the gas-phase dissociative ionization e⁻ + Cu(PH3) → Cu⁺ + PH3 + 2 e⁻ / ωB97M-V//ωB97X-D3(BJ) (remark: not checked against measurements) / thermochemical onset at 0 K: 8.11 eV
the gas-phase dissociative electron attachment e⁻ + CHCl=CHCl → CHCl⁻ + CHCl, parent molecule: (Z)-1,2-dichloroethylene / CCSD(T)//ωB97X-D3(BJ) (remark: not checked against measurements; a ground state's spin is unsure; spin-contaminated) / thermochemical onset at 0 K: 5.35 eV
the gas-phase dissociative electron attachment e⁻ + Se(OMe)2 → Se(OMe) + OCH3⁻ / ωB97M-V//ωB97X-D3(BJ) (remark: not checked against measurements) / thermochemical onset at 0 K: 0.90 eV
dissociative electron attachment to gas-phase Ta(O)H₂ yielding Ta(O)H⁻ + H / ωB97M-V//ωB97X-D3(BJ) (remark: not checked against measurements) / thermochemical onset at 0 K: 1.96 eV
gas-phase dissociative ionization e⁻ + SnMe3(NHtBu) → SnMe2(NHtBu)⁺ + CH3 + 2 e⁻ / PBE0-D3(BJ)//ωB97X-D3(BJ) (remark: not checked against measurements) / thermochemical onset at 0 K: 8.68 eV
ionizing electron–SnH(OH)₂ collision producing SnH(OH) + OH⁺ + 2e in the gas phase / CCSD(T)//ωB97X-D3(BJ) (remark: not checked against measurements) / thermochemical onset at 0 K: 15.30 eV
the gas-phase ion-pair formation e⁻ + Sn(vinyl) → Sn⁺ + C2H3⁻ + e⁻ / B2GP-PLYP-D3(BJ)//ωB97X-D3(BJ) (remark: not checked against measurements) / thermochemical onset at 0 K: 9.15 eV
gas-phase dissociative electron attachment e⁻ + PMe2(OtBu) → PMe(OtBu)⁻ + CH3 / B2GP-PLYP-D3(BJ)//ωB97X-D3(BJ) (remark: not checked against measurements) / thermochemical onset at 0 K: 2.52 eV
the gas-phase dissociative electron attachment e⁻ + MoO → Mo + O⁻ / CCSD(T)//ωB97X-D3(BJ) (remark: not checked against measurements; some of this molecule's thresholds have a large triples correction) / thermochemical onset at 0 K: 3.94 eV
the gas-phase ion-pair formation e⁻ + SiHMe2Cl → SiMe2Cl⁺ + H⁻ + e⁻ / PBE0-D3(BJ)//ωB97X-D3(BJ) (remark: not checked against measurements) / thermochemical onset at 0 K: 9.93 eV
gas-phase dissociative electron attachment e⁻ + SiH3(NMe2) → SiH3 + NMe2⁻ / B2GP-PLYP-D3(BJ)//ωB97X-D3(BJ) (remark: not checked against measurements) / thermochemical onset at 0 K: 3.33 eV
electron-impact cracking of CHF₂CF₂CHF₂ gas to CHF₂CF₂CHF⁺ + F + 2e⁻, parent molecule: 1,1,2,2,3,3-hexafluoropropane / PBE0-D3(BJ)//ωB97X-D3(BJ) / thermochemical onset at 0 K: 14.06 eV